{"formula": "AgAlCd2S4", "sg": "Pmn21", "case": "temperature: 600, bands: hse06, carriers: holes, doping: 19", "xc": "phonons at Γ and the response to a field (r2SCAN+rVV10)", "static permittivity, as AMSET was given it": 8.2, "polar phonon's effective energy [meV]": 36}
{"formula": "AlBCu2Se4", "sg": "I-4", "xc": "r2SCAN's bands fitted to HSE06's (with spin-orbit coupling)", "band gap of the bands used, in HSE06 with spin-orbit coupling [eV]": 2.59}
{"formula": "CdBiSb", "sg": "P1", "xc": "r2SCAN, with independent particles", "film's extinction coefficient k at 193 nm": 1.78, "film's refractive index n at 193 nm": 0.81}
{"formula": "Ag3Cu3P2S8", "sg": "P1", "xc": "r2SCAN+rVV10", "lattice thermal conductivity along a at 300 K by the Boltzmann equation in r2SCAN [W/(m K)]": 0.57, "lattice thermal conductivity along b at 300 K by the Boltzmann equation in r2SCAN [W/(m K)]": 0.51, "lattice thermal conductivity along c at 300 K by the Boltzmann equation in r2SCAN [W/(m K)]": 0.61, "free path beyond which half of the heat is carried at 300 K by the Boltzmann equation in r2SCAN [nm]": 19.7, "mean lattice thermal conductivity with one isotope of each element at 300 K by the Boltzmann equation in r2SCAN [W/(m K)]": 0.56, "share of the heat-carrying phonons' scattering that is by four-phonon collisions at 300 K by the Boltzmann equation in r2SCAN [%]": 22.3}
{"formula": "double perovskite La2LiO6Ru(011) surface", "xc": "r2SCAN meta-GGA", "surface energy [J/m²]": 1.0}
{"formula": "Fe9ZnGe2", "sg": "P4/mmm", "xc": "r2SCAN meta-GGA", "largest atomic moment [μB]": 2.71, "magnetisation [T]": 1.79, "size of the spin polarisation at Fermi level [%]": 3, "lead of parallel spins over the best other order [meV per magnetic atom]": 88}
{"formula": "γ′-Co3Ta", "xc": "r2SCAN meta-GGA", "formation energy [eV per atom]": -0.1}
{"formula": "Ir4KO8", "sg": "I4/m", "xc": "r2SCAN meta-GGA", "remark": "the magnetic order is undecided", "magnetic moment [μB per atom]": 0.2}
{"formula": "AgMg2AlTe4", "sg": "I-42m", "xc": "Boltzmann equation in r2SCAN", "share of the lattice thermal conductivity that is tunnelling between modes at 300 K by the Boltzmann equation in r2SCAN [%]": 2.48, "ratio of the best direction's lattice thermal conductivity to the worst's at 300 K by the Boltzmann equation in r2SCAN": 1.02, "lattice thermal conductivity in its worst direction at 300 K by the Boltzmann equation in r2SCAN [W/(m K)]": 2.85, "mean width of the phonons, as a share of their frequency, in r2SCAN at 300 K [%]": 1.5, "mean lattice thermal conductivity at 300 K by the Boltzmann equation in r2SCAN [W/(m K)]": 2.87}
{"formula": "MnP-type PW(101) surface", "sg": "Pnma", "xc": "DFT (PBEsol)", "work function [eV]": 4.8}
{"formula": "LaRhSi", "sg": "P213", "xc": "r2SCAN+rVV10", "formation energy [eV per atom]": -1.0}
{"formula": "ordered CaHg0.5Cd0.5S2", "sg": "I-42m", "xc": "r2SCAN+rVV10", "bulk modulus [GPa]": 51}
{"formula": "GeTeZr", "sg": "P4/nmm", "xc": "r2SCAN+D4", "bulk modulus [GPa]": 47}
{"formula": "Ba3Ge2N2", "sg": "P21/m", "xc": "r2SCAN+rVV10", "ratio of the second-greatest to the greatest of the three principal plasma energies": 0.19, "share of sunlight that a flat surface absorbs [%]": 69, "transmittance of daylight through a film 10 nm thick [%]": 47, "plasmonic quality −ε1/ε2 at 633 nm": 0.00, "reflectance at 633 nm [%]": 33, "contrast of the reflectance between polarisations at 633 nm [points]": 12}
{"formula": "N6WZr3", "sg": "Cmc21", "xc": "a photodiode's simulation (drift-diffusion, with HSE06's gap and AMSET on r2SCAN's bands)", "remark": "for evenly absorbed light, since the calculation absorbs none", "photodiode bandwidth [GHz]": 12.12, "saturation current density [A/cm²]": 6102.6}
{"formula": "B3FeMn", "sg": "Cmcm", "xc": "r2SCAN meta-GGA", "volume [Å³ per atom]": 8}
{"formula": "BRu3Zr", "sg": "Pm-3m", "xc": "r2SCAN meta-GGA", "bulk modulus [GPa]": 252}
{"formula": "AuBaO2", "sg": "C2/m", "xc": "r2SCANh", "static dielectric constant": 15}
{"formula": "O6Sc5", "sg": "C2/m", "case": "spin-orbit: if heavy", "xc": "anisotropic Eliashberg theory in r2SCAN", "superconducting temperature by anisotropic Eliashberg theory in r2SCAN, with any correction for spin-orbit coupling [K]": 0.6}
{"formula": "CdN2Si", "sg": "Pna21", "xc": "r2SCAN meta-GGA", "formation energy [eV per atom]": -0.7}
{"formula": "α-Hf2O9P2", "xc": "the Bethe-Salpeter equation for an X-ray absorption spectrum (on r2SCAN's bands)", "cross-section at the first peak of the O K edge by the Bethe-Salpeter equation [Mb]": 0.87}
{"formula": "Sb2S3", "sg": "R-3m", "xc": "HSE06+D3", "calculated least direct gap [eV]": 0.59, "calculated band gap with spin-orbit coupling [eV]": 0.48, "density [g/cm³]": 4.90, "energy above competing phases [meV/atom]": 87, "expt.": "Sb2S3 (Pnma): smallest direct gap 1.72 eV (single crystal, optical absorption); Sb2S3 (black, Pnma): density 4.6 g/cm³ (298 K); Sb2S3 (orthorhombic, Pnma): band gap 1.72 eV (298 K, direct)"}
{"formula": "Bi2RhZr6", "sg": "P-62m", "xc": "r2SCAN meta-GGA", "formation energy [eV per atom]": -0.5}
{"formula": "Fe2Ga3Mn4(310) surface", "sg": "C2/m", "xc": "r2SCAN meta-GGA", "surface energy [J/m²]": 1.5}